Simulation summary

- Hf3ZrN (space group C2/m): r²SCAN bulk modulus B 135 GPa
- Ba3MgTaNbO9 (space group P3m1): r²SCAN modulus of rigidity 89 GPa, Young's modulus 221 GPa
- K2SO3 (space group P-3m1): strained cells' levels (r²SCAN, without spin-orbit coupling) conduction-band deformation potential 0.5 eV
- cesium indium sulfide (Cs₄In₂S₅) (space group No. 2): an optimally tuned hybrid (PBE-based) tuned short-range Fock exchange fraction α 33.2 %, ⟨r²⟩ − ⟨r⟩² of the Wannier function used for tuning 2.72 Å²
- rubidium lithium niobium sulfide (Rb₂LiNbS₄) (space group No. 70): r²SCAN+rVV10 mass density 2.88 g/cm3, E_hull (compound itself excluded from the hull) 9 meV per atom, cohesive energy E_c 4.23 eV atom⁻¹
- Zn3Mo2O9 (space group P21/m): r²SCAN r2SCAN-calculated ε_inf 3.49
- AuHgSeF (space group No. 11): MPB, on r²SCAN with the gap of HSE06 minimum pitch between two waveguides at 1550 nm 1385 nm
- β-dialuminium titanium pentaoxide (space group No. 63): Boltzmann equation in r²SCAN relative coherence contribution to the lattice thermal conductivity at 300 K (BTE, r2SCAN) 6.71 %, r2SCAN Boltzmann-transport lattice thermal conductivity anisotropy (highest/lowest direction) at 300 K 1.13, r2SCAN BTE phonon thermal conductivity κ_ph in the direction of poorest heat conduction at 300 K 11.72 W m-1 K-1, mean relative phonon linewidth at 300 K (BTE, r2SCAN) 2.40 %, average lattice thermal conductivity at 300 K from the Boltzmann transport equation with r2SCAN 12.46 W m-1 K-1, r²SCAN κ_l,avg at T = 300 K and grain size d = 20 nm 4.68 W m-1 K-1 [measured: thermal conductivity = 2 W/(m K) (orthorhombic, ceramic, 293 K)]